Mg2HgZnTe4 [I-42m] was studied in PBEsol, where its bulk modulus equals 40 GPa.
Ti3RuZn4 [P4/mmm] was studied in MACE-MPA-0 (machine-learned potential), where its bulk modulus equals 103 GPa.
Ca3SnF2 [Cmcm] was studied in PBEsol, where its bulk modulus equals 45 GPa.
Within PBEsol, CaCuCN [P4/nmm] is found to have a bulk modulus of 134 GPa.
Within EAM (force field), MoAl2Cu [P4/mmm] (remark: doubtful: it relaxed to a cell whose proportions differ from the given one's by over 8%) is found to have a bulk modulus of 107 GPa.
Within PBEsol, Ta4WNb [P4/mmm] is found to have a bulk modulus of 218 GPa.
Within PBEsol, NaCa2AsO [P4/mmm] is found to have a bulk modulus of 62 GPa.
NiCu4Sn [F-43m] was studied in PBEsol, where its bulk modulus equals 146 GPa.
SrSnF6 [R-3] was studied in SG4, where its bulk modulus equals 6 GPa.
Within PBEsol, AgMg2AlSe4 [I-42m] is found to have a bulk modulus of 53 GPa.
Within PBEsol, NaAgCdGeO4 [I-4] is found to have a bulk modulus of 86 GPa.
Within PBEsol, KRbLaSbSe4 [P2/m] is found to have a bulk modulus of 36 GPa.
Within PBEsol, ZrAg5 [P-62m] is found to have a bulk modulus of 124 GPa.
Within PBEsol, In6PSb3As2 [C2] is found to have a bulk modulus of 50 GPa.
SrCuGe3 [I4mm] was studied in PET-OMat-S (machine-learned potential), where its bulk modulus equals 62 GPa.
Zr4SeS3 [I4mm] was studied in PBEsol, where its bulk modulus equals 118 GPa.
Within PET-OMAD-S+D3(BJ) (machine-learned potential), Zn2GeSiP4 [I-4] is found to have a bulk modulus of 91 GPa.
Zr2Ni2Si [Immm] was studied in PBEsol, where its bulk modulus equals 170 GPa.
La3Tl3Se2STe3 [Cm] was studied in PBEsol, where its bulk modulus equals 34 GPa.
TiZr2Se3S3 [P1] was studied in rVV10, where its bulk modulus equals 37 GPa.
Within HSE06, Zr3GaC [Pm-3m] is found to have a bulk modulus of 148 GPa.
LaScSe2 [P4/mmm] was studied in PBEsol, where its bulk modulus equals 79 GPa.
Rb2CaMgAs2 [P-4m2] was studied in PET-OMat-S (machine-learned potential), where its bulk modulus equals 22 GPa.
Within MACE-MPA-0 (machine-learned potential), NbIrPb [F-43m] is found to have a bulk modulus of 160 GPa.
Within EAM (force field), MoAu5 [Cmmm] (remark: not the ground state) is found to have a bulk modulus of 157 GPa.
quaternary Heusler CrFeCoGa [F-43m] was studied in PBEsol, where its bulk modulus equals 223 GPa.
Within PBEsol, TiCuAl6 [Fm-3m] is found to have a bulk modulus of 107 GPa.
Ta2Cr3Mn [R-3m] was studied in MACE-MPA-0 (machine-learned potential), where its bulk modulus equals 236 GPa.
InGa4As2Sb3 [Imm2] was studied in PBEsol, where its bulk modulus equals 55 GPa.
BaAuIn [P-6m2] was studied in LDA, where its bulk modulus equals 48 GPa.
CuSnBi [P63mc] was studied in PBEsol, where its bulk modulus equals 58 GPa.
Within PET-OMAD-S (machine-learned potential), Ba3Sr5Si16 [Pm] is found to have a bulk modulus of 34 GPa.